InAlPAs (R3m) was studied in DFT (PBE), where its lattice constant a equals 4.118 Å, its lattice constant c equals 20.34 Å, its density equals 4.130 g/cm³, its mean distance to the nearest neighbour equals 2.498 Å and its shortest distance between two atoms equals 2.467 Å. Within PBE+D3(BJ), Ga4N3Cl3 (Cm) (remark: doubtful) is found to have a hole mass (harmonic mean over directions) of 5.657 m_e. Within PBE0, Ca2SiCO6 (R32) is found to have a calculated widest gap near the Fermi level of 6.322 eV and a calculated gap between filled and empty levels of 6.322 eV. a (001)-oriented C54 TiSi2 surface (Fddd) (6.4-Å-thick slab) was studied in DFT (PBE), where its mean distance to the nearest neighbour equals 2.543 Å, its distance between the film's outermost nuclei equals 4.326 Å and its shortest distance between two atoms equals 2.521 Å. Within DFT (PBEsol), a nitrogen-on-germanium substitution (NGe) in ordered Ge0.125Si0.875 (R3) (substituted fraction x = 1/4) is found to have a substitution energy of 0.13 eV. Within DFT-LDA, a (110)-oriented ordered MgS0.5Se0.5 surface (P4/mmm) (13.3-Å-thick slab) is found to have an ionization potential of 5.49 eV. Within r2SCAN meta-GGA, a two-dimensional (2D) nanosheet of 1T-VS2 (thickness of 4 layers) is found to have a density of states within about 0.2 eV of the Fermi level of 0.734 states/eV per atom. Within DFT (PBE), a slab model of the (110) surface of LaC2 (ca. 14 Å thick, outermost lanthanum exchanged for strontium) is found to have a density of states within about 0.2 eV of the Fermi level of 0.234 states/eV per atom.